## orthorhombic VOF2 (Imm2), ferromagnetic alignment
B3LYP results
magnetic moment: 0.25 μB per atom

## TaPtCoZn (F-43m)
BLYP results
remark: not the ground state
magnetic moment: 0.33 μB per atom

## hexagonal Ni5Si (P-62m)
MACE-MPA-0 (machine-learned potential) results
Hill shear modulus: 60.81 GPa
modulus of elasticity (Hill average): 165.3 GPa
elastic tensor component C11: 279.3 GPa
elastic tensor component C12: 169.4 GPa
elastic tensor component C13: 128.8 GPa
elastic tensor component C33: 352.1 GPa

## Zr6Cr (R-3)
PET-OMat-S (machine-learned potential) results
frequency of the lowest Γ-point optical mode (negative values denote imaginary frequencies): 67.60 cm-1

## tetragonal FeV2InN (P4/mmm), fixed FeCo2InN cell
PBEsol results
magnetic moment: 0.32 μB per atom

## rhombohedral ordered Mg0.4Zn0.6S0.2Se0.8 (R3m)
PET-MAD-S 1.6 (machine-learned potential) results
cell volume per atom: 23.4 Å3/atom

## cubic LuPo (Fm-3m)
OFR2 results
mean density of states in a window of roughly ±0.2 eV centred on E_F: 0.654 states/eV per atom
⟨v_F⟩: 7.026 10⁵ m/s

## Pt4CuAl3 (P2/m)
HSE06 results
calculated energy gap: 0.00 eV

## orthorhombic Cl (Pbca)
r2SCAN-L results
effective mass of electrons: 3.17 m0

## monoclinic ordered CrGaSe0.5S2.5 (Cm), FM state
r2SCAN+rVV10 results
cell volume per atom: 19.8 Å3/atom

## tetragonal Ca3HfSnO7 (I4mm)
AK13 results
average electronic part of the relative permittivity: 3.630
zero-frequency electronic refractive index (directional average): 1.905
optical birefringence (extraordinary minus ordinary): 0.050

## trigonal CsHgGaF6 (P312), [11-20]–[1-100] shear strain: +1.5%
PBEsol results
effective mass of electrons: 0.73 m0

## monoclinic HfSeTe (C2)
r2SCAN+D3(BJ) results
cell volume per atom: 29.0 Å3/atom

## hexagonal TiNbMo2S8 (P-6m2)
r2SCAN+D3(BJ) results
ΔH_f: -1.18 eV/atom

## Sc4Ir3 (R-3m)
r2SCAN+D3(BJ)-ATM results
calculated energy gap: 0.00 eV

## rock-salt NaCl (Fm-3m), +2.25% biaxial strain in the (110) plane, other dimensions held
LDA results
directionally averaged hole effective mass (harmonic mean): 1.320 m0
strain energy per atom: 4.785 meV per atom
mean in-plane stress σ_∥ (positive = tensile): 1.536 GPa